Crystal, Symmetry, System, Functional, Remark, Enthalpy of formation [eV/atom], experiment
GaAl3B2P6, "Cm, no. 8", -, PET-MAD-S 1.6 (machine-learned potential), -, -0.41, -
Ti2WFe9, "R3m, no. 160", -, GGA-PBE, -, -0.01, -
InAs, "Immm, no. 71", -, PET-MAD-S 1.6 (machine-learned potential), -, -0.14, InAs (F-43m): formation enthalpy -0.304 eV/atom (298 K)
alpha-NaFeO2-type NaInO2, R-3m, -, LDA, -, -1.97, -
Na3H6TaO7, "R3, no. 146", -, GGA-PBE, -, -1.63, -
Sr3Hf2SnO9, "P4/mmm, no. 123", -, r²SCAN, -, -3.31, -
LiSbTe2, "Fd-3m, no. 227", -, PET-OMat-S (machine-learned potential), -, -0.45, -
Ag2SiTeO6, "R3, no. 146", -, r2SCAN+D4, doubtful: it includes the strain energy of another functional's geometry, -1.41, -
Ca3ZnCu2O6, "P2/m, no. 10", -, GGA-PBE, -, -1.84, -
Cd3Pb5O8, "Imm2, no. 44", -, r²SCAN, doubtful: it includes the strain energy of another functional's geometry, -1.14, -
Hg3Zn5S8, "P3m1, no. 156", -, AM05, -, -0.53, -
AgTaS3, "Amm2, no. 38", -, GGA-PBEsol, -, -0.47, -
BaSnZr2O6, "Pmm2, no. 25", -, LDA, -, -3.25, -
KLiNb2O6, "R3m, no. 160", "R3m ordering, 20% unlike pairs", r²SCAN, -, -2.37, -
LaYCo4Cd4As4, "Pm, no. 6", -, GGA-PBE, doubtful: it includes the strain energy of another functional's geometry, -0.24, -
Li2TaNbO6, R-3, -, r²SCAN, doubtful: it includes the strain energy of another functional's geometry, -2.82, -